Q: What does PBEsol ΔSCF on r2SCAN+rVV10 geometries give for a C atom (in C10H9Ru; bonded to H, 2 C and Ru; one of 9 alike) of the adsorbed product of the step RuCp2 → C10H9Ru* + H* (RuCp2 dissociates at a C-H bond of a ring) on 0.25 ML O(fcc)/Ir(111)-(2×2) (surface coverage 0.98 nm⁻²) (remark: not checked against measurements; the product may have lower forms)?
A: The core-level C 1s binding-energy shift (relative to C bonded to H, 2 C and Ru in gaseous RuCp2, after adding the adsorbate-free surface's work function) is -0.03 eV.

Task: estimate the PBEsol ΔSCF on r2SCAN+rVV10 geometries result for a C atom (bonded to H, O and C, and to 2 Ru of the surface) of intact adsorbed butanal on clean (0001) surface of ruthenium (surface coverage 0.99 nm⁻²) (remark: not checked against measurements).
Answer: core-level C 1s binding-energy shift (relative to C bonded to H, O and C in gaseous butanal, after adding the adsorbate-free surface's work function) -2.73 eV

Q: What does HSE06 ΔSCF on r2SCAN+rVV10 geometries give for a C atom (in C7H9O2Si; bonded to 3 H and O) of the adsorbed product of the step O-SiPh(OMe)2* + H2O → O-SiPh(OH)(OMe)* + MeOH (earlier: SiPh(OMe)3 binds at O-H and loses OMe as MeOH) on am-SiO<sub>2</sub> with a surface OH concentration of 4.1 per nm² (surface coverage 0.69 nm⁻²) (remark: not checked against measurements; one small patch, and a learned potential made the glass; the surface is metastable, as it has a lower form; the product may have lower forms)?
A: The core-level C 1s binding-energy shift (relative to C bonded to 3 H and O in gaseous SiPh(OMe)3) is 0.29 eV.

Task: estimate the PBEsol ΔSCF on r2SCAN+rVV10 geometries result for a C atom (in C3H9Si; bonded to 3 H and Si; one of 3 alike) of the adsorbed product of the step N-H* + SiMe3(NMe2) → N-SiMe3* + HNMe2 on amino-functionalized (001) facet of monoclinic-phase HfO<sub>2</sub>, carrying 3.8 NH<sub>2</sub> bridges and 3.8 OH bridges per nm² (surface coverage 0.95 nm⁻²) (remark: not checked against measurements; the surface is metastable, as it has a lower form; the product may have lower forms).
Answer: core-level C 1s binding-energy shift (relative to C bonded to 3 H and Si in gaseous SiMe3(NMe2)) -1.26 eV

Task: estimate the RPBE ΔSCF on r2SCAN+rVV10 geometries result for a C atom (bonded to 3 H and N; one of 8 alike) of intact adsorbed Hf(NMe2)4 on clean (110) surface of molybdenum (surface coverage 0.89 nm⁻²) (remark: not checked against measurements; the hole is probably overscreened in this small cell; a charge-transfer final state, so the main line may lie higher).
Answer: core-level C 1s binding-energy shift (relative to C bonded to 3 H and N in gaseous Hf(NMe2)4, after adding the adsorbate-free surface's work function) -0.01 eV

Task: estimate the r2SCAN ΔSCF on r2SCAN+rVV10 geometries result for a C atom (in C2H9N2Si; bonded to 3 H and N; one of 2 alike) of the adsorbed product of the step N-SiH(NMe2)2* + NH3 → N-SiH(NH2)(NMe2)* + HNMe2 (earlier: SiH(NMe2)3 binds at N-H and loses NMe2 as HNMe2) on β-Si3N4(0001) with 6.0 NH2 and 6.0 NH per nm² (coverage 0.67 per nm²) (remark: not checked against measurements; the product may have lower forms).
Answer: core-level C 1s binding-energy shift (relative to C bonded to 3 H and N in gaseous SiH(NMe2)3) -1.13 eV, initial-state part of the C 1s shift (relative to C bonded to 3 H and N in gaseous SiH(NMe2)3) -0.31 eV and final-state (screening) part of the C 1s shift (relative to C bonded to 3 H and N in gaseous SiH(NMe2)3) -0.82 eV

Q: What does HSE06 ΔSCF on r2SCAN+rVV10 geometries give for a C atom (bonded to 3 H and N; one of 4 alike) of intact adsorbed W(NtBu)2(NMe2)2 on bare α-Al<sub>2</sub>O<sub>3</sub> (0001) substrate (surface coverage 0.73 nm⁻²) (remark: not checked against measurements)?
A: The core-level C 1s binding-energy shift (relative to C bonded to 3 H and N in gaseous W(NtBu)2(NMe2)2) is -0.01 eV.

Task: estimate the HSE06 ΔSCF on r2SCAN+rVV10 geometries result for a C atom (in C9H24HfN3; bonded to 2 H, N and C; one of 3 alike) of the adsorbed product of the step N-H* + Hf(NEtMe)4 → N-Hf(NEtMe)3* + HNEtMe on Si(100)-(2×1), with one NH2 and one H on each dimer, and every NH2 on the same side of the row (coverage 0.85 per nm²) (remark: not checked against measurements; the product may have lower forms).
Answer: core-level C 1s binding-energy shift (relative to C bonded to 2 H, N and C in gaseous Hf(NEtMe)4) -1.33 eV

Task: estimate the PBEsol ΔSCF on r2SCAN+rVV10 geometries result for a C atom (bonded to 3 F and C) of intact adsorbed CF3COOH on pristine (001) facet of C54-type TiSi<sub>2</sub> (surface coverage 0.64 nm⁻²) (remark: not checked against measurements; the thin slab distorts; the surface is metastable, as it has a lower form).
Answer: core-level C 1s binding-energy shift (relative to C bonded to 3 F and C in gaseous CF3COOH, after adding the adsorbate-free surface's work function) -2.85 eV

Q: What does r2SCAN ΔSCF on r2SCAN+rVV10 geometries give for a C atom (bonded to 2 H, O and C; one of 4 alike) of intact adsorbed Si(OEt)4 on CoSi<sub>2</sub>(111) without adsorbates, its outer trilayer consisting of one Co plane between two Si planes (surface coverage 0.91 nm⁻²) (remark: not checked against measurements)?
A: The core-level C 1s binding-energy shift (relative to C bonded to 2 H, O and C in gaseous Si(OEt)4, after adding the adsorbate-free surface's work function) is -0.30 eV, the initial-state part of the C 1s shift (relative to C bonded to 2 H, O and C in gaseous Si(OEt)4, after adding the adsorbate-free surface's work function) is 1.99 eV and the final-state (screening) part of the C 1s shift (relative to C bonded to 2 H, O and C in gaseous Si(OEt)4, after adding the adsorbate-free surface's work function) is -2.29 eV.

Task: estimate the r2SCAN ΔSCF on r2SCAN+rVV10 geometries result for a C atom (in C11H22HfN3; bonded to H and 2 C, and to Ru of the surface; one of 2 alike) of reacted HfCp(NMe2)3 (split into C11H22HfN3 (on Al and Ru) and H (on Ru)) on pristine RuAl(110) (surface coverage 1.00 nm⁻²) (remark: not checked against measurements; other products may be lower).
Answer: core-level C 1s binding-energy shift (relative to C bonded to H, 2 C and Hf in gaseous HfCp(NMe2)3, after adding the adsorbate-free surface's work function) -1.25 eV, initial-state part of the C 1s shift (relative to C bonded to H, 2 C and Hf in gaseous HfCp(NMe2)3, after adding the adsorbate-free surface's work function) 1.21 eV and final-state (screening) part of the C 1s shift (relative to C bonded to H, 2 C and Hf in gaseous HfCp(NMe2)3, after adding the adsorbate-free surface's work function) -2.46 eV